We ran the study of a defect (r2SCAN+rVV10, against HSE06's band edges, with one trapped carrier's self-interaction removed) on a P substitutional on S in RbTm₅TeS₇ [Cm] and found that its defect's formation energy in mid-gap, under the growth that favours it is 0.74 eV.
When CsMgBi [P6₃/mmc] is calculated with r2SCAN+rVV10, the net moment is 0.00 μB/atom.